Compound	Symmetry	Functional	V/N [Å3/atom]
rhombohedral Sr2OS	R-3m, rhombohedral	GGA-PBE	22